formula  symmetry  case  theory  remark  result
orthorhombic Al₄As₃Sb  No. 25  -0.5% isotropic strain within the (001) plane  HSE06  -  calculated minimum direct band gap 1.500 eV
tetragonal Al₂PAs  No. 115  P = 1 GPa  r2SCAN  -  cell volume per atom 21.4 A^3/atom
Ta2AuGa  Cmm2  -  PBEsol  -  frequency of the lowest Γ-point optical mode (negative values denote imaginary frequencies) 24.25 cm⁻¹
monoclinic AgBiO₂  No. 12  -  HSE06  -  cell volume per atom 19.1 A^3/atom
monoclinic CdAu₂Sn  No. 6  -  revTPSS  -  calculated band gap 0.00 eV
cubic AuZnIn  No. 216  -  PET-OMAD-S (machine-learned potential)  -  bulk elastic modulus 81 GPa
monoclinic CsKBe₂Br₆  No. 8  -1.5% isotropic strain within the (100) plane  r2SCAN  -  E_strained − E_unstrained 1.816 meV atom⁻¹; direction-averaged in-plane stress σip (positive for tension) -0.622 GPa
orthorhombic LiAlO₂  No. 33  -  HSE06  -  calculated minimum direct band gap 7.097 eV
Sr2GeO4  I4/mmm  +2% biaxial strain in the (001) plane  r²SCAN+D3(BJ)-ATM  -  E_strained − E_unstrained 7.447 meV atom⁻¹; direction-averaged in-plane stress σip (positive for tension) 4.438 GPa
rhombohedral Zn₂TiPbO₆  No. 146  -  PBEsol  -  cell volume per atom 11.2 A^3/atom
triclinic In₂Si₂S₃O₃  No. 1  -  r2SCAN  -  crystal density 4.146 g/cm^3; avg. NN distance rNN 1.912 Å; lattice constant a 5.553 Å; unit cell dimension b 5.710 Å; length of lattice vector c 6.149 Å; average nearest-neighbor distance at the 3-coordinate In site 2.247 Å
CaMgO2  Pmmn  -  r2SCAN  -  cell volume per atom 11.6 A^3/atom
tetragonal BaFe₂C₂  No. 139  -3% isotropic strain within the (001) plane  r2SCAN  -  cell volume per atom 13.3 A^3/atom
Cu2HfSe3  C2/m  -  MS-PBEl  doubtful: it includes the strain energy of another functional's geometry  ΔEf -0.71 eV atom⁻¹
tetragonal FePtP  No. 129  -  HSE06  -  calculated band gap 0.00 eV
cubic CsKRbIrH₆  No. 216  -  r²SCAN+D3(BJ)-ATM  -  average electron effective mass 0.65 m0